Simulation summary

| Crystal | Symmetry | System | Functional | Remark | Result |
|---|---|---|---|---|---|
| Ga2In3P2Sb3 | C2 | - | LMBJ | - | hole effective mass (harmonic mean over directions) 0.142 mₑ |
| MoAs | P4/nmm | - | N12 | - | DOS near EF (about ±0.2 eV) 0.524 states/eV per atom; average band velocity magnitude at EF 5.213 10⁵ m/s; direction-averaged ωp 5.624 eV; ab-plane unscreened plasma frequency 5.842 eV; Drude ħω_p (c-axis component) 5.161 eV; orientation-averaged ρλ product 9.501 10⁻¹⁶ Ω m² |
| Ni3Sc2Y | P4/mmm | - | PET-OMat-S (machine-learned potential) | - | cell volume per atom 16.9 Å³/atom |
| PtLaGe | I4_1md | - | HSE06 | doubtful: it includes the strain energy of another functional's geometry | ΔHf -1.24 eV atom⁻¹ |
| quaternary Heusler MnCoNiSn | F-43m | - | GGA-PBEsol | - | DOS near EF (about ±0.2 eV) 0.878 states/eV per atom; average band velocity magnitude at EF 3.205 10⁵ m/s; spin polarization near the Fermi level -45.62 %; highest spin magnetic moment among all atomic sites 3.384 μ_B |
| SnCuNiMg | F-43m | - | BEEF-vdW | - | DOS near EF (about ±0.2 eV) 0.306 states/eV per atom; average band velocity magnitude at EF 8.941 10⁵ m/s; G_Hill 35.61 GPa; Young's modulus E in the Hill approximation 94.49 GPa; elastic tensor component C11 110.1 GPa; elastic tensor component C12 81.28 GPa |
| CsRbI2O6 | Pm | - | vdW-DF3-opt2 | - | conduction-band effective mass 0.52 mₑ |
| In8Au3Ni | Pm-3m | - | vdW-DF-cx | - | ΔHf -0.12 eV atom⁻¹ |
| GaZnSrBa | R3m | - | LDA | - | DOS near EF (about ±0.2 eV) 0.971 states/eV per atom; average band velocity magnitude at EF 2.500 10⁵ m/s |
| Ga2Na2SSe3 | C2 | - | AM05 | - | hole effective mass (harmonic mean over directions) 0.533 mₑ |
| Ga2MgGe | P4/mmm | - | PET-OMat-S (machine-learned potential) | doubtful: it relaxed to a cell whose proportions differ from the given one's by over 8%; without LO-TO splitting | highest Γ-point phonon frequency 214 cm⁻¹ |
| ZnRuSrH6 | R3m | in the SrRuCdH6 lattice | PBEsol+DMFT | - | calculated bandgap energy 2.51 eV |
| ZnIrFe2 | P4/mmm | - | GGA-PBEsol | - | minimum optical phonon frequency ω_min at the Γ point (imaginary modes negative) 129.7 cm⁻¹ |
| Mo5W3 | Im-3m | - | r²SCAN | without LO-TO splitting | highest Γ-point phonon frequency 270 cm⁻¹ |
| NbRu3RhAl3 | Amm2 | - | r²SCAN | - | cell volume per atom 13.9 Å³/atom |
| SnSr4Si2GeO12 | P1 | - | r²SCAN | - | cell volume per atom 15.0 Å³/atom |